crystal & system & method & remark & (+1/0) charge transition level above the VBM of monolayer MoS$_{2}$ [eV] \\
\hline
S_O near the a-Al$_{2}$O$_{3}$/monolayer MoS$_{2}$ interface & within a-Al$_{2}$O$_{3}$, 3.6 Å beyond interface 1, first shell of 3 Al & TASK & one site in one model; a metastable level in HSE06; not converged with the cell's size; the same calculation in HSE06 missed its lab check & 0.19 \\